{"compound": "ordered In₀.₅Ga₀.₅S", "space_group": "P1̄", "method": "r2SCAN+rVV10", "frequency of the lowest Γ-point optical mode [cm⁻¹]": 65, "max. Gamma-point phonon frequency (incl. LO/TO splitting) [cm⁻¹]": 338}
{"compound": "BaZn2Cl6", "space_group": "P2", "method": "r2SCAN+rVV10", "frequency of the lowest Γ-point optical mode [cm⁻¹]": 60, "max. Gamma-point phonon frequency (incl. LO/TO splitting) [cm⁻¹]": 335, "average polar-mode frequency ⟨ω⟩ [cm⁻¹]": 104}